Within DFT-PBEsol, NbW2Mo4 (Fmmm) (remark: without LO-TO splitting) is found to have a top optical phonon of 257 cm⁻¹.

Within r2SCAN+SOC, SnCo3Ge2 (P6/mmm) is found to have a density of states within about 0.4 eV of the Fermi level of 0.444 states/eV per atom.

Within mBEEF, CaY3In8 (R3m) is found to have a density of states within about 0.4 eV of the Fermi level of 0.518 states/eV per atom.

A (110) slab of CrTaC2 (No. 123) (4.3 Å film) was studied in DFT-HSE06 (remark: doubtful), where its net moment equals 0.69 μB per atom.

YZrSe3 (No. 11) was studied in DFT-r2SCAN, where its volume equals 24.3 Å³ per atom.

Within DFT-HSE06, a (100) slab of TiAgIn (No. 12) (14.3 Å film) (remark: doubtful: it includes the strain energy of another functional's geometry) is found to have a surface energy of 1.14 J/m².

A (101) slab of Nb5Mn (No. 123) (9.1 Å film) was studied in DFT-PBEsol, where its density of states within about 0.2 eV of the Fermi level equals 1.071 states/eV per atom.

Within DFT (LDA), a (010) slab of Cd3S2Te (No. 44) (19.3 Å film) is found to have an electron affinity of 4.86 eV.

Within DFT-HSE06, Ag substituting for Au in YNiAu (P21/c) (1 in 8) is found to have a density of states within about 0.4 eV of the Fermi level of 0.478 states/eV per atom.

Within DFT-PBEsol, the S(Te) defect (site 5 of 5) in ordered Mg0.2Cd0.8Te (No. 160) (1 in 20) is found to have a substitution energy of -0.45 eV.

A (100) slab of ScHf2Zn9 (No. 12) (12.5 Å film) was studied in MS0, where its work function equals 4.07 eV.

A (100) slab of LaZn3Al (No. 107) (6.5 Å film) was studied in DFT-r2SCAN, where its work function equals 3.59 eV.

A (100) slab of Tl2HSBr (No. 11) (18.0 Å film) was studied in DFT-PBEsol, where its surface energy equals 0.16 J/m².

The neutral V(Mn) defect in MgMn2Cl6 (No. 12) (36-atom cell) was studied in r2SCAN+rVV10 (remark: not the ground state), where its net spin moment of the cell equals 33 μB and its largest spin moment on one atom equals 4.550 μB.

Within DFT-r2SCAN, the Pd(Al) defect in Cr3Si-type Mo3Al (1 in 8) is found to have a lattice constant a of 4.951 Å, a mean distance from the doped site to its 12 nearest neighbours of 2.778 Å and a change in volume per atom of 0.340 %.

A (001) slab of iron trialuminide (No. 136) (12.6 Å film) was studied in HLE17, where its electron affinity equals 4.47 eV.

Within DFT-PBEsol, HfPtNiZn (No. 119) is found to have a density of states within about 0.2 eV of the Fermi level of 0.401 states/eV per atom, a mean Fermi velocity of 2.650 10⁵ m/s, a shear modulus (Hill average) of 47.93 GPa, a Young's modulus (Hill average) of 132.4 GPa, an elastic constant C11 of 200.4 GPa and an elastic constant C12 of 174.6 GPa.

A neutral Ag vacancy in Mg3La4Ag (P4/mmm) (32-atom cell, from the pure elements) was studied in MACE-MPA-0 (machine-learned potential), where its defect formation energy equals 1.28 eV.

Within r2SCAN+rVV10, a (001) slab of Ti2As (No. 139) (21.1 Å film) is found to have a density of states within about 0.2 eV of the Fermi level of 0.830 states/eV per atom.

ordered RbGaSe1.5S0.5 (No. 1) was studied in DFT-HSE06, where its hole mass (harmonic mean over directions) equals 2.328 m_e.

In substituting for Ga (site 4 of 7) in Ga7AlP2As6 (R3m) (1 in 21) was studied in DFT-r2SCAN, where its lattice constant a equals 3.983 Å, its lattice constant c equals 78.04 Å, its mean distance from the doped site to its 4 nearest neighbours equals 2.563 Å and its change in volume per atom equals 0.984 %.

Within rev-vdW-DF2, the Tl(Hg) defect in cinnabar-type mercury oxide (1 in 12) (remark: doubtful: it includes the strain energy of another functional's geometry) is found to have a substitution energy of -0.50 eV.

Within HLE16, ZrSeHI (No. 160) is found to have a mean electron mass of 1.39 electron masses.

Within DFT-HSE06, the Cl(O) defect (4-fold site) in Na2SiTeO6 (No. 146) (1 in 24) (remark: doubtful: the result may have an error that comes from the set-up or the analysis) is found to have a mean distance from the doped site to its 2 nearest neighbours of 2.496 Å.

Within DFT-PBEsol, the (001) surface of SrAuP (P213) (6.5 Å film) is found to have an ionization potential of 3.58 eV.

A (100) slab of ordered Sr0.2Ca0.8S (No. 12) (17.5 Å film) was studied in DFT-PBEsol, where its calculated smallest direct gap equals 1.450 eV.

Within DFT-r2SCAN, a (100) slab of iridium diboride (No. 59) (4.7 Å film) is found to have a density of states within about 0.2 eV of the Fermi level of 0.301 states/eV per atom.

The O(N) defect (next to 6 Ti) in HfTi2N3 (No. 129) (1 in 24) was studied in DFT-PBEsol, where its density of states within about 0.4 eV of the Fermi level equals 0.387 states/eV per atom.

A (001) slab of neptunium monoarsenide (No. 225) (8.6 Å film) was studied in DFT-r2SCAN, where its net moment equals 2.00 μB per atom.

Within DFT-PBEsol, the Si(B) defect in In2BNP2 (No. 156) (1 in 4) is found to have a density of states within about 0.4 eV of the Fermi level of 0.173 states/eV per atom.

Within PET-OMat-S (machine-learned potential), a (110) slab of LaPtGeSi (No. 11) (9.0 Å film) is found to have a surface energy of 1.17 J/m².

The Au(Mn) defect in τ-manganese aluminum (No. 123) (1 in 16) was studied in DFT-r2SCAN (remark: doubtful: two programs disagree under PBEsol), where its lattice constant c equals 3.677 Å.